With r2SCAN+U, we obtain for MgFeCrO4 (space group Imma) a magnetic moment per atom of 0.29 μ_B/atom.